Formula	Symmetry	Functional	Remark	Heat of formation [eV per atom]	measured
Heusler GdCu2In	-	r²SCAN	doubtful: it includes the strain energy of another functional's geometry	-0.32	-
Ca2LaN2	R-3m	HSE	doubtful: it includes the strain energy of another functional's geometry	-0.97	-
Ni2SnSb	Pmmn, No. 59	LDA	doubtful: it includes the strain energy of another functional's geometry	-0.34	-
VCr3	Cmcm, No. 63	PET-OMat-S (machine-learned potential)	-	-0.06	-
LaY3Si4	Cm, No. 8	r²SCAN	-	-0.85	-
CuAu3Ag6	C2, No. 5	MACE-MPA-0 (machine-learned potential)	-	-0.01	-
Hf4Ti4Ni3Pd	Pm, No. 6	r²SCAN	-	-0.35	-
Cr23C6	Fm-3m, No. 225	LDA	doubtful: it includes the strain energy of another functional's geometry	-0.13	formation enthalpy = -341 kJ/mol (298.15 K, oxygen-saturated carbide, third-law CO equilibrium)